{"formula": "monoclinic intermetallic YCo4Ni8", "sg": "C2/m, #12", "case": "neutral vacancy on the nickel sublattice (V_Ni) (14-fold site), supercell of 26 atoms", "xc": "r2SCAN+rVV10", "density of states within about 0.4 eV of the Fermi energy [states/eV per atom]": 0.956, "electron spin polarization in an energy window around EF [%]": -66.01, "net magnetic moment of the simulation cell (spin only) [μB]": 23.69, "largest on-site spin moment [μB]": 1.945}